Computed values

DFT-PBEsol predicts that Ce2NiRh3 in R-3m has a log10 of the Kondo temperature in K of 3.7, a share of the time for which Ce's 4f shell is empty, in the Kondo model of 39 %, a depth of Ce's 4f level below the Fermi level, without mixing of 1.2 eV and a mean strength of the 4f shell's mixing over the 3 eV below the Fermi level of 225 meV.